DFT results

WC gives YCaSe$_{2}$ [R$\bar{3}$m] a calculated band gap E$_{g}$ of 0.00 eV. rev-vdW-DF2 gives ordered SnS$_{0.8}$Se$_{1.2}$ [P3m1] a ΔH$_{f}$ of -0.40 eV atom⁻¹. PBEsol+D3(BJ) gives helium [Im$\bar{3}$m] (at 1.5 GPa) a calculated lowest direct bandgap of 18.74 eV. GGA-PBEsol gives V$_{2}$NiCoAs$_{4}$ [P$\bar{3}$m1] a ΔH$_{f}$ of -0.41 eV atom⁻¹.